triclinic potassium vanadium telluride KV3Te3 in P-1 (ion: H, by: interstitial, charge: 0, directions: 1) was studied in a learned potential (on structures that it relaxed and DFT didn't), where its activation energy for interstitial hydrogen migration along the most favourable pathway in a charge-neutral cell (machine-learning interatomic potential) equals 0.76 eV.
tetragonal lithium magnesium telluride Li6MgTe4 in P-4m2 (ion: H, by: interstitial, charge: 0, directions: 1) was studied in a learned potential (on structures that it relaxed and DFT didn't), where its activation energy for interstitial hydrogen migration along the most favourable pathway in a charge-neutral cell (machine-learning interatomic potential) equals 0.14 eV.